DFT results

Formula  Symmetry  Theory  Anisotropy constant K [MJ/m³]  Magnetocrystalline anisotropy (MCA) [meV per magnetic atom]
Y5Zr4Co4  I4/m  r²SCAN+SOC  0.020  0.0092
SrFe$_{2}$C$_{2}$  I4/mmm  r²SCAN+SOC  0.56  0.11